Computed values

| compound | symmetry | method | result |
|---|---|---|---|
| monoclinic NbW4Mo | C2/m, #12 | r2SCAN | field gradient Vzz (Nb) 0.86 ×10²¹ V/m²; field gradient's asymmetry (Nb) 0.83; quadrupole coupling size (Nb) 6.62 MHz; highest NQR line (Nb) 1.04 MHz; field gradient Vzz (Mo) 2.21 ×10²¹ V/m²; field gradient's asymmetry (Mo) 0.27 |
| hexagonal PuHSe | P-6m2, #187 | r2SCAN | site moments (Pu) 4.28 μB; site moments (Se) -0.08 μB |
| triclinic Au3ScO6 | P-1, #2 | r2SCAN | elastic constant (C11) 140 GPa; elastic constant (C12) 130 GPa; elastic constant (C13) 118 GPa; elastic constant (C22) 218 GPa; elastic constant (C23) 115 GPa; elastic constant (C33) 253 GPa |
| monoclinic scandium oxyiodide | C2/m, #12 | r2SCAN+rVV10 shifted to the HSE06 gap | onset of direct absorption at 1 per μm 3.92 eV; theoretical onset above band gap 0.83 eV; onset of direct absorption at 10 per μm 4.42 eV; direct absorption at 589 nm 0.00 per μm; efficiency of an ideal solar cell 0.5 μm thick by direct absorption 0.3 % |
| tetragonal K2MnGeSe4 | I-42m, #121 | HSE06 | theoretical least direct gap 2.71 eV |
| monoclinic Mg8IrBi2 | C2/m, #12 | r2SCAN | mean Bader charge (Mg) 1.22 e; mean Bader charge (Ir) -5.06 e; mean Bader charge (Bi) -2.37 e |
| tetragonal TaV2Sn | P4/mmm, #123 | r2SCAN | formation energy -0.11 eV per atom |
| Sr5Pb3ZnO12 | P-62m | r2SCAN | field gradient Vzz (Pb) -35.5 ×10²¹ V/m²; field gradient's asymmetry (Pb) 0.91; field gradient Vzz (Zn) 21.8 ×10²¹ V/m²; field gradient's asymmetry (Zn) 0.00; quadrupole coupling size (Zn) 64.3 MHz; highest NQR line (Zn) 19.3 MHz |